As2Ga2S3Te3 (R3m)
functional: LDA
remark: doubtful: the average over energy may be far from the value at the Fermi level itself, and can even change the other way
density of states within about 0.2 eV of the Fermi level: 0.156 states/eV per atom

Ir2Si2Sr (No. 139), uniaxial ε_[100] = +3%, ε_⊥ = 0
functional: HSE06
density of states within about 0.2 eV of the Fermi level: 0.199 states/eV per atom

NbCu2 (Fd-3m)
functional: rSCAN
density of states within about 0.2 eV of the Fermi level: 0.771 states/eV per atom
spin polarisation near the Fermi level: -14.80 %
largest spin moment on one atom: 0.972 μB

Co5Sb2Y2 (No. 123)
functional: r2SCAN
density of states within about 0.2 eV of the Fermi level: 0.497 states/eV per atom
spin polarisation near the Fermi level: -18.37 %
largest spin moment on one atom: 1.921 μB

B2CeCo3 (No. 191), +2% isotropic strain within the (0001) plane
functional: GAM
density of states within about 0.2 eV of the Fermi level: 0.817 states/eV per atom
energy relative to the unstrained cell: 7.879 meV/atom
mean in-plane stress, positive in tension: 5.686 GPa

MoNb7 (No. 123)
functional: LDA (VWN)
density of states within about 0.2 eV of the Fermi level: 1.298 states/eV per atom

V2PdAg (P4/mmm)
functional: HSE06
density of states within about 0.2 eV of the Fermi level: 0.667 states/eV per atom
mean Fermi velocity: 3.991 10⁵ m/s
shear modulus (Hill average): 79.80 GPa
Young's modulus (Hill average): 209.4 GPa
elastic constant C11: 249.2 GPa
elastic constant C12: 203.9 GPa

HfPb2 (No. 63)
functional: LDA
remark: doubtful
density of states within about 0.2 eV of the Fermi level: 0.412 states/eV per atom

Cu4Fe3 (No. 146), (10-10) in-plane biaxial strain of +4.5%, no out-of-plane cell relaxation
functional: r2SCAN
density of states within about 0.2 eV of the Fermi level: 0.598 states/eV per atom
spin polarisation near the Fermi level: -50.75 %
largest spin moment on one atom: 3.006 μB

PtCuAl6 (P4/mmm), at 6 GPa
functional: PBEsol
density of states within about 0.2 eV of the Fermi level: 0.353 states/eV per atom

Al4MnNi5 (No. 123)
functional: PBEsol
density of states within about 0.2 eV of the Fermi level: 0.501 states/eV per atom
spin polarisation near the Fermi level: -13.31 %
largest spin moment on one atom: 3.408 μB

D022 InPd3
functional: LDA
density of states within about 0.2 eV of the Fermi level: 0.451 states/eV per atom
mean Fermi velocity: 5.814 10⁵ m/s